Calculated properties

Task: estimate the r2SCAN+rVV10 result for 4Ha-tantalum(IV) selenide (+4.5% biaxial strain in the (0001) plane, other dimensions held).
Answer: density of states within about 0.4 eV of the Fermi level 0.697 states/eV per atom

Q: What does HSE06+BSE give for C12H12N2Se2 (space group P-1)?
A: The binding energy of the lowest direct exciton is 1.690 eV.